PBE0-D3(BJ)//ωB97X-D3(BJ) predicts that the gas-phase dissociative electron attachment e⁻ + GaMe2(OAc) → GaMe2⁻ + OAc (remark: not checked against measurements) has a thermodynamic threshold (T = 0 K) of 3.90 eV. r2SCAN-D4//ωB97X-D3(BJ) gives the gas-phase dissociative ionization e⁻ + Ga(allyl)Me2 → GaMe2⁺ + allyl + 2 e⁻ (remark: not checked against measurements) a thermodynamic threshold (T = 0 K) of 8.31 eV.